{"formula": "zinc-blende indium phosphide", "sg": "F-43m, No. 216", "case": "Na-for-In substitution, spin magnetic moments of 1 and 0 μB in charge states -1 and -2, respectively", "xc": "DFT-HSE06", "remark": "from an extrapolated curve; such barriers missed their lab check, and real ones can be far lower", "classical barrier for electron capture at charge state -1 (configuration-coordinate diagram) [eV]": 0.23, "E_b (Marcus), electron capture, q = -1 [eV]": 0.24, "classical barrier to hole trapping by the defect in charge state -2, from configuration-coordinate curves [eV]": 0.07, "Marcus barrier height for hole trapping at the defect with charge -2 [eV]": 0.04}